baddeleyite (ZrO₂), (Hf_{Zr}–N_{O}) defect complex by HSE06 → net spin moment (charge +4) 1 μB, net spin moment (charge +2) 1 μB, net spin moment (charge -1) 0 μB
c-Si, Zn_{Si} by HSE06 → net spin moment (charge 0) 2 μB, net spin moment (charge -1) 1 μB, net spin moment (charge -2) 0 μB
4H-SiC, (S_{C}–Si_{C}) defect complex by HSE06 → net spin moment (charge +2) 0 μB, net spin moment (charge +1) 1 μB, net spin moment (charge 0) 0 μB
α-Al₂O₃ in R-3c, #167, (La_{Al}–Mg_{Al}) defect complex by HSE06 → net spin moment (charge 0) 1 μB, net spin moment (charge -1) 0 μB